Computed values

[RPBE-D3//r²SCAN+rVV10] HNMe2 adsorbed on hydroxylated MgO(111), with 13.1 bridging OH per nm², adsorbed as the whole molecule, 1.09 per square nanometre (remark: not checked against measurements): adsorption energy (negative if bound) = -0.55 eV
[LDA on PBEsol geometries] Al2 Cu1 in I4/mcm, tetragonal, Sn randomly substituted for Al, 37% of Al sites, equivalent to 24.8 per 100 total lattice sites: density of states at the Fermi level = 0.28 states/(eV atom)
[rev-vdW-DF2] dissociation of adsorbed CHCHCHCHCHCHO into adsorbed CHCHCCHCHCHO and H on Rh(100) (remark: not checked against measurements): reaction energy (each species adsorbed separately) = -0.17 eV
[DD-PBE0 on HSE06 geometries] wurtzite ZnO in P63mc, Rh on Zn's site, charge +1, spin 1, about C3v symmetry, nucleus: O with 3 Zn at 2.01 Å and 1 Rh at 2.07 Å, 2.07 Å from the atom with the most spin: isotropic ¹⁷O hyperfine coupling a = -0.36 MHz, axial ¹⁷O hyperfine coupling b (A∥ = a + 2b) = 1.42 MHz, quadrupole coupling eQVzz/h of ¹⁷O = -3.39 MHz, net spin on the atom (in its Voronoi cell) = -0.002 electrons